Calculated properties

- Ta10Ga6C [P-31m]: r²SCAN density of states N(E) averaged over approximately E_F ± 0.4 eV 0.428 states/eV per atom
- MoIr2Co [I4/mmm], (100) facet, film thickness 7.6 Å: r2SCAN+rVV10 magnetic moment 0.5 μB per atom
- CdGa2SiAs4 [I-42m]: PBEsol formation energy per atom -0.2 eV per atom
- Pb2CdSeTe2 [P3m1], (11-20) facet, film thickness 6.6 Å: PBEsol ionization potential (IP) 4.7 eV
- Sc3AgAl3Ge2 [P31m], neutral Al vacancy, 27-atom cell, from the pure elements: HSE06 (remark: doubtful: it includes the strain energy of another functional's geometry) defect formation energy 0.8 eV
- Ta10W [C2/m], (001) surface, 6.2 Å film: LDA density of states N(E) averaged over approximately E_F ± 0.2 eV 1.105 states/eV per atom
- Ga3Bi [P6_3/mmc], (0001) facet, film thickness 6.9 Å: LDA electron work function 4.4 eV
- TiNbMo6 [Amm2], neutral Ti on the Mo site (site 1 of 4), 32-atom supercell: OFR2 density of states N(E) averaged over approximately E_F ± 0.4 eV 0.741 states/eV per atom
- Rb2HgO2 [I4/mmm], (110) facet, film thickness 5.8 Å: HSE06 calculated bandgap energy 3.4 eV
- NaAuSe2 [P2_1/c], (010) facet, film thickness 16.7 Å: HISS calculated bandgap energy 1.0 eV
- ScGaN2 [C2/m], (010) surface, 6.2 Å film: HSE12s (remark: doubtful: the cells may differ in a second way, such as a distortion that only some of them made, so their differences needn't come from the stated change) calculated smallest valence-to-conduction band gap at the same k-point 1.862 eV
- Tl5BiSe4 [C2/m], (110) surface, 8.3 Å film: PBEsol specific surface energy 0.3 J m⁻²
- Ta3NbCr8 [P-4m2]: BEEF-vdW density of states N(E) averaged over approximately E_F ± 0.4 eV 1.090 states/eV per atom
- Rh12CoNi3 [P4/mmm]: PBEsol density of states N(E) averaged over approximately E_F ± 0.4 eV 1.454 states/eV per atom, degree of spin polarisation around E_F -2.06 %, Hill-averaged shear modulus G_H 142.1 GPa, E_VRH 361.9 GPa, elastic stiffness constant C11 401.9 GPa, elastic stiffness constant C12 198.2 GPa
- Ag4Cu [I4/m], (101) facet, film thickness 10.0 Å: HSE12 (remark: doubtful) density of states N(E) averaged over approximately E_F ± 0.2 eV 0.261 states/eV per atom
- Sn2SeSTe2 [Pm]: rVV10 density of states N(E) averaged over approximately E_F ± 0.4 eV 0.292 states/eV per atom, E_mix (ref. SnSTe and SnSeTe, both P21/m) 1.409 meV per atom